{"compound": "O2 adsorbed on fluorinated monoclinic ZrO2(-111), with 18.0 F per nm²", "system": "coverage 0.75 per nm², intact", "method": "r²SCAN+rVV10", "remark": "the surface is metastable, as it has a lower form", "minimum nonbonded O(ads)···Zr(surf) distance [Å]": 3.17, "maximum adsorption-induced O–O bond length change [Å]": 0.000}